We ran HSE06 ΔSCF on r2SCAN+rVV10 geometries on a C atom (bonded to 3 H and C; C-C 1.51 Å; one of 3 alike) of intact adsorbed Si(OEt)4 on monoclinic HfO2(-111) fluorinated to 18.3 F atoms/nm² (0.76 nm⁻² coverage) (remark: its lab check passed, but had no case like this; the surface is metastable, as it has a lower form; a bond of the surface opens) and found that its C 1s core ionization energy (relative to the vacuum level of the surface with no adsorbate, calibrated using one experimental peak) is 291.99 eV.